Hg₂MgTe₃ (Imm2) was studied in r2SCAN, where its net magnetic moment μ equals 0.00 Bohr magnetons per atom.
Within r²SCAN+U, monoclinic CuO (C2/c) is found to have a net magnetic moment μ of 0.00 Bohr magnetons per atom.
Pd₄Na₈TeS₇ (Pm) was studied in rev-vdW-DF2, where its net magnetic moment μ equals 0.00 Bohr magnetons per atom.
K4Pd2TeSe2S (Pmm2) was studied in vdW-DF3-opt2, where its net magnetic moment μ equals 0.00 Bohr magnetons per atom.